Crystal	Symmetry	Case	Method	Remark	Result
a-HfO2/a-InGaZnO4 interface with a nearby oxygen vacancy	-	2.6 Å into the amorphous InGaZnO4 from interface 2, total charge 0, reaction: the O vacancy + H2 → 2 H on its cations	RPBE + transition-state theory with a kT/h prefactor	one path at one site in one model; not checked against measurements	log10 of the ZPE-corrected forward rate constant in s⁻¹ at 125 °C 7.1; log10 of the ZPE-corrected forward rate constant in s⁻¹ at 400 °C 9.7; log10(k_rev/s⁻¹) with zero-point energy correction at 125 °C 4.2; log10(k_rev/s⁻¹) with zero-point energy correction at 400 °C 8.0
atomic fluorine adsorbed as a layer on Al/Ir-terminated IrAl(110)	-	1.02 nm² cell	rev-vdW-DF2	not checked against measurements	adsorbate formation energy averaged over the layer, 1.0 nm⁻², with the chemical potential set by F2(g) -3.35 eV
a-Ta2O5 with a surface OH coverage of 4.7 per nm²	-	acetic acid adsorbed, 1.27 nm² cell, gas at 10 Pa	transition-state theory on HSE06-D3(BJ)//r2SCAN+rVV10	not checked against measurements; one patch of a glass that a learned potential made; the slab has a lower form	lg θ_eq for molecular adsorption at 250 °C, with no reactions considered -0.2
Si (Fd-3m) doped with 1.56 at.% substitutional Ga (7.7×10²⁰ cm⁻³)	-	periodic array of neutral dopants, at the undoped r2SCAN lattice, no spin-orbit coupling	HSE06 on r2SCAN geometries	not checked against measurements	free holes per dopant 1; theoretical undoped host band gap 1.142 eV
gas-phase negative ion formation via e⁻ + GaBrI → GaI + Br⁻	-	-	PBE0-D3(BJ)//ωB97X-D3(BJ)	not checked against measurements	thermodynamic threshold (T = 0 K) -1.49 eV
bixbyite In2O3	Ia-3	As on O's site	HSE06 hybrid DFT	an unsure finite-size correction; the host's gap may be too narrow; not checked against measurements	ε(5+/3+) − E_v 1.59 eV; E_c − ε(5+/3+) 1.02 eV
gas-phase dissociative electron attachment e⁻ + WO2(OiPr)2 → WO2(OiPr)⁻ + OiPr	-	-	PBE0-D3(BJ)//ωB97X-D3(BJ)	not checked against measurements	thermodynamic threshold (T = 0 K) 2.77 eV
low-density amorphous InGaZnO4 (5.53 g/cm³)	-	In atom (bonded to 6 O; to 5 O without the defect; 2.54 Å from the defect) at interstitial H (charge -1; as a hydroxyl; nearest metals In at 2.5 Å, Ga at 2.6 Å, In at 2.8 Å, In at 2.8 Å and Zn at 2.9 Å)	HSE06 on r2SCAN geometries	such values missed their lab check, which had only other elements; a learned potential made the glass; it may ionize in a larger cell; metals trap two of the electrons, and in HSE06 such forms are almost never as stable as charge +1	nuclear quadrupole interaction constant C_Q(¹¹⁵In) 236 MHz